Simulation summary

formula; space group; system; functional; hole effective mass (harmonic mean over directions) [m_0]; energy difference ΔE with respect to the unstrained lattice [meV/atom]; average in-plane stress (σxx + σyy)/2 (tensile > 0) [GPa]
ordered Hg0.25Zn0.75S; P3m1; (0001)-plane biaxial strain: -1.5%; DFT-PBE; 0.414; 3.963; -1.835